Calculated properties

Formula	Symmetry	Case	Theory	Remark	ΔEf [eV]
Ga4P2AsSb	Pm	neutral Sb-on-As antisite, 32-atom cell, from the pure elements	HSE06 hybrid DFT	doubtful: it includes the strain energy of another functional's geometry	0.70